r2SCAN+rVV10 run on α-cristobalite SiO2(101) with 4.9 single silanols per nm², band of the antisymmetric C-H stretch of CH3 bonded to Si (6 modes per cell) at the reacting site before the step O-SiMe3* + HfCl4 → O-HfCl3* + SiMe3Cl (earlier: SiMe3(NMe2) binds at O-H and loses NMe2 as HNMe2), 1.6 nm² cell (remark: such values missed their lab check in r2SCAN+rVV10) finished: intensity-weighted harmonic frequency ΣI_iω_i/ΣI_i = 3094 cm⁻¹, anharmonic wavenumber estimated from a Morse potential = 2968 cm⁻¹, vibrational wavenumber in the harmonic approximation with hydrogen exchanged for deuterium = 2288 cm⁻¹